DFT results

At the DFT-r2SCAN level, WZn<sub>3</sub> (Pm-3m, No. 221) shows a computed energy band gap of 0.00 eV.

At the DFT-r2SCAN level, K2TiIrO6 (Fm-3m) shows a largest local moment of 0.78 μ_B, a net magnetization of 0.00 T, an abs((N_↑ − N_↓)/(N_↑ + N_↓)) at E<sub>F</sub> of 0.0 % and an energy change from FM to the most stable non-FM ordering of -128.6 meV per magnetic atom.

According to r2SCAN+U, V<sub>2</sub>F<sub>5</sub> (P2<sub>1</sub>/c, No. 14) has a magnetic moment per atom of 0.71 μB/atom.

At the DFT-HSE06 level, Ca2TiGeO6 (R-3) shows a heat of formation of -2.80 eV per atom.

According to DFT-PBE, TiTa<sub>2</sub>Os<sub>5</sub> (P4/mmm, No. 123) has a theoretical density of 18.32 g/cm³, a ΔE vs. competing phases of 218 meV per atom, a cohesive energy of 8.04 eV per atom and a N(E<sub>F</sub>) of 1.16 per eV per atom.

At the r2SCAN+U level, CrGeO4 (C2/m) shows a K<sub>0</sub> of 239 GPa.

At the r2SCAN+rVV10 level, RbTaReO<sub>6</sub> (Imma, No. 74) shows a heat of formation of -2.40 eV per atom.

According to DFT-r2SCAN, Nb3AlC2 (P63/mmc) has an average volume per atom of 13.4 A^3/atom.

At the r2SCAN+rVV10 level, Cs2LiSbBr6 (Fm-3m) shows a magnetic moment per atom of 0.00 μB/atom.

According to DFT-r2SCAN, W<sub>11</sub>B<sub>4</sub>P<sub>4</sub> (P-4m2, No. 115) has a modulus of elasticity in shear of 141 GPa and a Young's modulus of 366 GPa.

According to DFT-r2SCAN, ScCo<sub>3</sub>BeB (P6/mmm, No. 191) has a largest local moment of 0.86 μ_B, a net magnetization of 0.34 T, an abs((N_↑ − N_↓)/(N_↑ + N_↓)) at E<sub>F</sub> of 31 % and an energy change from FM to the most stable non-FM ordering of 4 meV per magnetic atom.

According to DFT-r2SCAN, BeBO<sub>2</sub>F (P-6m2, No. 187) has a heat of formation of -2.86 eV per atom.

According to PBEsol+DMFT at 600 K with a fixed double counting, Fe<sub>2</sub>AlB<sub>2</sub> (Cmmm, No. 65) (double counting: fixed, kelvin: 600) has a relative DMFT spectral weight of the magnetic ions at the poorer gap edge (taken as 0 for no gap or a gap set by a wide band) of 0.0 % and a mean long-time local moment on iron in dynamical mean-field theory of 0.7 μ_B.

At the DFT-r2SCAN level, KFe(OH)F3 (Pnma) shows a largest local moment of 3.91 μ_B, a net magnetization of 0.00 T and an energy change from FM to the most stable non-FM ordering of -149 meV per magnetic atom.

According to DFT-HSE06, CaICl (P3m1, No. 156) has a computed minimum vertical gap between the valence and conduction bands of 5.18 eV.

At the DFT-r2SCAN level, YScS<sub>3</sub> (Pnma, No. 62) shows a first-step mass loss due to S release of 3.5 %.

According to r2SCAN+rVV10, β-NiO(OH) has a largest local moment of 1.61 μ_B, a net magnetization of 0.00 T and an energy change from FM to the most stable non-FM ordering of -7 meV per magnetic atom.

According to DFT-r2SCAN, RbIn<sub>2</sub>SbO<sub>6</sub> (P1, No. 1) has a theoretical density of 4.87 g/cm³ and a cohesive energy of 4.28 eV per atom.

At the r2SCAN+U level, Li<sub>2</sub>FeCrO<sub>4</sub> (Pmm2, No. 25) shows a largest local moment of 3.89 μ_B, a net magnetization of 0.00 T and an energy change from FM to the most stable non-FM ordering of -64 meV per magnetic atom.

At the the Wannier-Mott model (on r2SCAN's masses and permittivity) level, KSiBO<sub>4</sub> (P31c, No. 159) shows an exciton binding energy E<sub>b</sub> (Wannier–Mott model) of 0.819 eV and an exciton Bohr radius (Wannier-Mott model) of 3.4 angstrom.

According to DFT-r2SCAN, LaAcTa<sub>2</sub>O<sub>8</sub> (I-4, No. 82) has a theoretical density of 8.05 g/cm³, a ΔE vs. competing phases of 24 meV per atom and a cohesive energy of 7.34 eV per atom.

At the DFT-r2SCAN level, Co<sub>3</sub>Ir (P6<sub>3</sub>/mmc, No. 194) shows an average volume per atom of 11.8 A^3/atom.

At the DFT-r2SCAN level, He<sub>2</sub>MnMoF<sub>6</sub> (Fm-3m, No. 225) shows an energy change from FM to the most stable non-FM ordering of -13 meV per magnetic atom.

According to DFT-r2SCAN, NaLaCuTe<sub>4</sub> (P4/nmm, No. 129) has an average volume per atom of 28.7 A^3/atom.

According to r2SCAN+U+rVV10, Tl<sub>3</sub>Fe<sub>3</sub>O<sub>2</sub>Cl<sub>8</sub> (Fmm2, No. 42) has an average volume per atom of 25.5 A^3/atom.

At the HSEsol level, Rb4Hf5O12 (P-3m1) shows an average volume per atom of 14.3 A^3/atom.

At the r2SCAN+rVV10 level, KPbNbTcO<sub>6</sub> (Ima2, No. 46) (remark: the magnetic order is undecided) shows a magnetic moment per atom of 0.00 μB/atom.

According to DFT-PBE, TiGeO<sub>3</sub> (C2/m, No. 12) has an average volume per atom of 16.8 A^3/atom.

According to DFT-PBEsol, Cs<sub>3</sub>CoS<sub>3</sub> (C2/m, No. 12) has a magnetic moment per atom of 0.00 μB/atom.

According to DFT-PBEsol, LaRh<sub>2</sub>Si<sub>2</sub> (I4/mmm, No. 139) has a theoretical density of 7.77 g/cm³ and a N(E<sub>F</sub>) of 0.58 per eV per atom.

According to DFT-PBE, LiSr<sub>2</sub>TlGe<sub>2</sub> (Pmc2<sub>1</sub>, No. 26) has a theoretical density of 5.56 g/cm³, a ΔE vs. competing phases of 41 meV per atom, a cohesive energy of 2.84 eV per atom and a N(E<sub>F</sub>) of 0.21 per eV per atom.

According to DFT-r2SCAN, NaAlGeO<sub>4</sub> (Cmc2<sub>1</sub>, No. 36) has a heat of formation of -2.28 eV per atom.